TmFe4B in P6/mmm by DFT (PBEsol) => EPC constant λ for minority-spin electrons 0.65, λ_tr (minority spin) 0.66
La2Mg4RuAg in Amm2 by DFT (r2SCAN) => electron-phonon interaction constant λ_el-ph 0.48, Σλ_ν/λ for the three lowest phonon branches (ν = 1–3) 32 %, critical temperature for superconductivity 0.62 K, anisotropic T_c 0.71 K, McMillan T_c 0.73 K, critical temperature T_c estimated with the Allen–Dynes equation 0.74 K